Simulation summary

Task: estimate the r2SCAN result for niobium (space group No. 229) (tensile loading in the [100] direction, uniaxial stress state) (remark: past the first instability in r2SCAN).
Answer: distance between the Nb-Nb neighbours that the load stretches most (at 20% tensile strain) 3.964 Å